Calculated properties

[rev-vdW-DF2//r2SCAN+rVV10] GaAs(110) surface carrying 8.9 adsorbed fluorine atoms per nm², with no adsorbates beforehand, removal of one surface atom as GaF2(g), 1.35 nm² slab cell (remark: not checked against measurements; a rebuilt layer, which a real surface needn't reach; an upper bound): lowest removal energy found among the sites, with any ligands supplied by the surface = 3.34 eV
[r2SCAN on HSE06 geometries] wurtzite aluminium nitride [P6₃mc, #186], aluminum-site boron adjacent to aluminum-site calcium (B(Al)–Ca(Al)), charge +1, spin 1, about C1 symmetry, nucleus: Al with 4 N at 1.83 to 1.91 Å, 1.91 Å from the atom with the most spin (remark: the isotropic part lacks core polarization): a_iso(²⁷Al) = -13.4 MHz, ²⁷Al anisotropic hyperfine constant b (A∥ = a + 2b) = 0.56 MHz
[HSE06 hybrid DFT] B3 aluminum monophosphide, aluminum-site lithium (Li(Al)) (remark: a charge may not be stable): ZPL (e⁻ capture at q = -1) = 1.38 eV, lattice relaxation energy for electron capture by the -1 charge state = 0.35 eV, mean phonon energy of the q → q − 1 electron-capture transition with q = -1 = 42 meV, S (Huang–Rhys, lower bound) for e⁻ capture at q = -1 = 8.2, classical barrier height Eb for radiationless electron capture at defect charge -1 = 0.78 eV, emission peak energy for radiative electron capture in charge state -1 = 1.04 eV
[r2SCAN meta-GGA] amorphous oxide of In and Ga in the atomic ratio 1:1, In atom (bonded to 5 O; 3.74 Å from the defect) at interstitial H (charge +1; as a hydroxyl; nearest metals Ga at 2.3 Å, Ga at 2.5 Å, In at 2.7 Å, In at 2.8 Å and Ga at 3.3 Å) (remark: such values missed their lab check, which had only other elements; a learned potential made the glass; includes a lasting rearrangement of the glass; the sign means little, as η is near 1): ¹¹⁵In NQCC (C_Q) = 128 MHz, asymmetry ηQ of the quadrupole coupling tensor = 0.94